Crystal  Symmetry  Case  Functional  Remark  CBM effective mass [m_0]
Sr3MoO6 (strontium molybdenum oxide)  P2_1/c  +2% biaxial (100) strain at constant perpendicular cell length  DFT (PBEsol)  -  0.98
In5GaP6  P3m1  -  DFT (PBEsol)  -  0.07
Sn2Nb2O7 (tin niobium oxide)  C2/m  -  DFT (PBEsol)  doubtful  0.87
WCl6 (tungsten chloride)  R-3  pressurized to 6 GPa  HSE06+D3  doubtful  0.98
C18H12N4  P-1  -  DFT-LDA  -  1.55
C8H7BrO2  P-1  -  r²SCAN+D3(BJ)  doubtful  6.20
CaMnCl4 (calcium manganese chloride)  P2/m  -  MGGAC  doubtful  1.79
Pb3STeSe  C2/m  biaxial ε∥ = -2.4%, (100) plane  r²SCAN+rVV10  -  0.14